- cubic Nb6VPt (Pm-3, no. 200): r2SCAN unscreened plasma energy of free electrons 3.78 eV, lowest plasmon 21.06 eV, plasmonic quality −ε1/ε2 at 633 nm 0.25, sunlight absorbed by an opaque piece 32 %, daylight through a 10 nm film 13 %, mean interband ε2 from 800 to 2500 nm 67
- Zn2SiAs3 (Imm2): r2SCAN unscreened plasma energy of free electrons 3.35 eV, least unscreened plasma energy over polarisations 0.95 eV, lowest plasmon 16.47 eV, sunlight absorbed by an opaque piece 60 %, daylight through a 10 nm film 65 %, width of hyperbolic range 1.50 eV
- trigonal Sc2Pd3Al (P-3m1, no. 164): r2SCAN unscreened plasma energy of free electrons 4.58 eV, least unscreened plasma energy over polarisations 4.45 eV, lowest plasmon 12.30 eV, plasmonic quality −ε1/ε2 at 633 nm 1.1, sunlight absorbed by an opaque piece 37 %, daylight through a 10 nm film 57 %
- orthorhombic YZrIr2Ga4 (Amm2, no. 38): r2SCAN unscreened plasma energy of free electrons 4.03 eV, least unscreened plasma energy over polarisations 3.10 eV, lowest plasmon 16.96 eV, sunlight absorbed by an opaque piece 44 %, daylight through a 10 nm film 27 %, width of hyperbolic range 0.00 eV
- tetragonal Ca4BiAs2 (I-42d, no. 122): r2SCAN+rVV10 unscreened plasma energy of free electrons 1.90 eV, lowest plasmon 13.54 eV, sunlight absorbed by an opaque piece 68 %, daylight through a 10 nm film 69 %, width of hyperbolic range 0.00 eV, mean interband ε2 from 800 to 2500 nm 11
- cubic Ba2ScHfSe6 (Fm-3m, no. 225): r2SCAN+rVV10 unscreened plasma energy of free electrons 2.30 eV, lowest plasmon 0.90 eV, width of clear window above plasmon 0.64 eV, sunlight absorbed by an opaque piece 71 %, daylight through a 10 nm film 56 %, mean interband ε2 from 800 to 2500 nm 0.91
- monoclinic La8RuAu2 (C2/m, no. 12): r2SCAN unscreened plasma energy of free electrons 2.36 eV, least unscreened plasma energy over polarisations 1.88 eV, lowest plasmon 10.73 eV, plasmonic quality −ε1/ε2 at 633 nm 0.40, sunlight absorbed by an opaque piece 36 %, daylight through a 10 nm film 25 %
- orthorhombic Pu2ClF6 (Immm, no. 71): r2SCAN+U unscreened plasma energy of free electrons 0.42 eV, least unscreened plasma energy over polarisations 0.08 eV, lowest plasmon 0.83 eV, width of clear window above plasmon 1.42 eV, sunlight absorbed by an opaque piece 89 %, daylight through a 10 nm film 94 %
- FeVSe2 (P-4m2): r2SCAN+rVV10 unscreened plasma energy of free electrons 1.57 eV, least unscreened plasma energy over polarisations 0.30 eV, lowest plasmon 19.25 eV, sunlight absorbed by an opaque piece 66 %, daylight through a 10 nm film 46 %, width of hyperbolic range 0.00 eV
- orthorhombic Bi3Te (Pmm2, no. 25): r2SCAN+rVV10 unscreened plasma energy of free electrons 7.61 eV, least unscreened plasma energy over polarisations 7.13 eV, lowest plasmon 5.39 eV, plasmonic quality −ε1/ε2 at 633 nm 2.9, sunlight absorbed by an opaque piece 11 %, daylight through a 10 nm film 22 %
- hexagonal CaFe2Al9 (P6/mmm, no. 191): r2SCAN unscreened plasma energy of free electrons 2.59 eV, least unscreened plasma energy over polarisations 2.34 eV, lowest plasmon 15.53 eV, sunlight absorbed by an opaque piece 45 %, daylight through a 10 nm film 13 %, width of hyperbolic range 0.00 eV
- orthorhombic FeNi2Cu (Pmmm, no. 47): r2SCAN unscreened plasma energy of free electrons 6.64 eV, least unscreened plasma energy over polarisations 5.88 eV, lowest plasmon 11.44 eV, plasmonic quality −ε1/ε2 at 633 nm 0.27, sunlight absorbed by an opaque piece 32 %, daylight through a 10 nm film 18 %